Calculated properties

Task: estimate the r2SCAN + SOC result for orthorhombic BaCaSnSb2 [Cmc2_1].
Answer: SOC-induced valence-band spin splitting 76 meV and conduction band spin-splitting energy 140 meV

Task: estimate the DFT (r2SCAN) result for orthorhombic Y3AgN [Imma].
Answer: main component V_zz of the EFG tensor at Ag -4.92 ×10²¹ V/m², EFG asymmetry (Ag) 0.31, main component V_zz of the EFG tensor at N -0.30 ×10²¹ V/m², EFG asymmetry (N) 0.67, magnitude of C_Q(N) 0.150 MHz and highest N NQR frequency 0.138 MHz

Task: estimate the DFT (r2SCAN) result for orthorhombic SnB5O7F3 [Cmc2_1].
Answer: m_e* 3.40 m_0

Q: What does DFT (r2SCAN) give for tetragonal LaCeCu2O2Se2 [P4mm]?
A: The local magnetic moment on Ce is 0.92 μ_B.

Task: estimate the DFT (r2SCAN) result for tetragonal NaCu2CmF8 [I422].
Answer: energy above hull (E_hull) 0.0 meV/atom, cohesive energy of the solid 4.49 eV atom⁻¹, crystallographic density D_x 5.91 g/cm3, M_tot 5 μB per formula unit and energy of formation including the spin-orbit interaction -2.841 eV atom⁻¹

Task: estimate the hybrid DFT (HSE06) result for orthorhombic NbNiSb [Pnma].
Answer: calculated E_g^SOC 0.00 eV

Task: estimate the DFT (r2SCAN) result for Ra2SrTeO6 [Fm-3m].
Answer: m_e* 0.39 m_0

Q: What does DFT (r2SCAN) give for MgCrTiS4 [Imma]?
A: The heat of formation is -1.40 eV atom⁻¹.

Q: What does DFT (r2SCAN) give for trigonal Rb3NaPb2F9 [P-3m1]?
A: The occupation n_2p per F atom is 5.7 and the centroid of the occupied F 2p PDOS (E_F = 0) is -3.70 eV.

Q: What does hybrid DFT (HSE06) give for CsLiAc2S4 [Cmcm]?
A: The calculated E_g^dir is 3.10 eV, the calculated E_g^SOC is 3.06 eV and the calculated smallest same-k valence-to-conduction gap with SOC is 3.10 eV.

Q: What does DFT (r2SCAN) give for orthorhombic AgScSnS4 [Imma]?
A: The elastic tensor component C11 is 105 GPa, the elastic tensor component C12 is 40.9 GPa, the elastic tensor component C13 is 59.5 GPa, the elastic tensor component C22 is 118 GPa, the elastic tensor component C23 is 63.7 GPa and the elastic tensor component C33 is 91.8 GPa.

Q: What does DFT (r2SCAN) give for orthorhombic Mg2Ir2Sn [Immm]?
A: The bulk modulus B is 119 GPa.

Q: What does DFT (r2SCAN) give for Cs(Cl2)(NO3)2 [P-1]?
A: The occupation n_5p per Cs atom is 6.0, the centroid of the occupied Cs 5p PDOS (E_F = 0) is -6.17 eV, the occupation n_2p per N atom is 1.7, the centroid of the occupied N 2p PDOS (E_F = 0) is -7.97 eV, the occupation n_3p per Cl atom is 4.8 and the centroid of the occupied Cl 3p PDOS (E_F = 0) is -2.73 eV.

Task: estimate the DFT (r2SCAN) result for tetragonal Ca2Ir4GaP3 [P-4m2].
Answer: density of states at the Fermi level with spin-orbit coupling 0.28 per eV per atom

Task: estimate the DFT (r2SCAN) result for hexagonal BaMnS3 [P6_3/mmc].
Answer: electron effective mass for density of states calculations 0.73 m_0, conduction band effective density of states N_c at room temperature 1.6e+19 cm^-3, energy offset of the next same-spin conduction band 0.18 eV, hole effective mass m_h* 0.73 m_0, DOS effective mass m*_DOS (holes) 0.75 m_0 and effective DOS N_v (T = 300 K) 1.6e+19 cm^-3

Task: estimate the DFT (r2SCAN) result for orthorhombic Tb3Ag3Ga8 [Immm].
Answer: occupation n_5d per Tb atom 2.2, centroid of the occupied Tb 5d PDOS (E_F = 0) -2.83 eV, occupation n_4d per Ag atom 9.7, centroid of the occupied Ag 4d PDOS (E_F = 0) -5.62 eV, occupation n_4s per Ga atom 1.0 and centroid of the occupied Ga 4s PDOS (E_F = 0) -7.28 eV